Computed values

When Zr2TiN3 (space group C2/m) is calculated with PBE, the lattice parameter a is 16.46 Å, the length of lattice vector b is 3.180 Å, the lattice parameter c is 5.510 Å, the theoretical density is 6.655 g cm⁻³ and the avg. NN distance rNN is 2.229 Å.
When ZrN (space group P63/mmc) is calculated with PBEsol, the lattice parameter a is 3.164 Å, the lattice parameter c is 5.440 Å, the theoretical density is 7.408 g cm⁻³ and the avg. NN distance rNN is 2.278 Å. In the lab, ZrN (fcc, Fm-3m) shows a density of 7.32 g/cm³.